a free-standing (001) film of 6 cation layers cut from polar orthorhombic (Pca21) Hf0.5Zr0.5O2, polar axis c, Hf and Zr in alternate planes, 1×2 cell, with 2 × (OH⁻ added on the positive face and H⁺ added on the negative face), doped with 2 Sm for Hf and 1 O vacancy per 53 Å² cell, dopants in the outermost cation layer at the polarization's negative face by LDA on r2SCAN+rVV10 geometries (remark: the same calculation in r2SCAN+rVV10 missed its lab check; includes a lasting rearrangement of the host; the doped film is only metastable with the dopants in the middle; includes a rearrangement of a face with the dopants in the middle) → Sm segregation energy relative to the central layer of the film, negative for favorable segregation -0.459 eV per Sm